With r2SCAN+SOC, we obtain for p-type transport in HPC-bismuth oxide a 900 K Seebeck coefficient when doped to 1e+18 carriers per cubic centimeter of 751 μV K⁻¹, a 900 K Seebeck coefficient when doped to 1e+19 carriers per cubic centimeter of 553 μV K⁻¹, a 900 K Seebeck coefficient when doped to 1e+20 carriers per cubic centimeter of 354 μV K⁻¹ and a 900 K Seebeck coefficient when doped to 1e+21 carriers per cubic centimeter of 155 μV K⁻¹.
Calculations on conduction-band electrons in triclinic Ba3Ca2O12SrW2 (P1, triclinic) with HSE06+SOC yield a 900 K Seebeck coefficient when doped to 1e+18 carriers per cubic centimeter of -734 μV K⁻¹, a 900 K Seebeck coefficient when doped to 1e+19 carriers per cubic centimeter of -536 μV K⁻¹, a 900 K Seebeck coefficient when doped to 1e+20 carriers per cubic centimeter of -338 μV K⁻¹ and a 900 K Seebeck coefficient when doped to 1e+21 carriers per cubic centimeter of -146 μV K⁻¹.